First-principles data

DD-r2SCAN gives a C dopant on an O site in hexagonal lanthanum(III) oxide (net spin 2 μB at charge +2 and 1 μB at charge +1) (remark: one charge is never the lowest (negative U); the host also self-traps holes; such barriers missed their lab check, and real ones can be far lower) a classical hole trapping barrier from configuration-coordinate potential energy curves, defect charge +1 before capture of 1.77 eV and a Marcus-theory energy barrier to hole capture, initial charge +1 of 1.43 eV. HSE06 on r2SCAN geometries predicts that an H atom (of a hydroxyl; nearest O at 0.967 and 2.48 Å; its O has Zn at 1.99 Å (which has 5 O), Zn at 2.03 Å (4 O), Zn at 2.15 Å (5 O)) at interstitial H (charge +1; as a hydroxyl; nearest metals Zn at 2.2 Å, Zn at 2.3 Å, Zn at 2.5 Å, Zn at 2.8 Å and Zn at 2.9 Å) in amorphous InZnO_x (In/Zn = 1/5) (remark: such values missed their lab check, which had only other elements; a learned potential made the glass) has a C_Q(²H) of 0.310 MHz and a ηQ of 0.02. r2SCAN+rVV10 gives the band of the Mo-O stretch of O bonded to C and three Mo (the higher in wavenumber of 2 such; one mode per cell) at the reacting site before the step OMe* + H* → MeOH (earlier: MeOH dissociates at a bond to H) on pristine Mo(110) (1.1 nm² cell) (remark: not checked against measurements) an IR intensity per cell with the field normal to the surface of 0.0 km/mol. PBE0-D3(BJ) on r2SCAN+rVV10 geometries gives the reaction Si-O + H2 → Si-H + H-O of one molecule with one Si-O bond in SiO₂ (amorphous, low density) (at one 1.61 Å bond picked as typical, with the attacked Si bonded to 4 O, and the leaving O to 2 Si at an angle of 146° to the bond) (remark: not checked against measurements; the glass is a bond-switching model) an insertion energy of the intact molecule from the gas phase to a site beside the bond in the empty glass of -0.11 eV.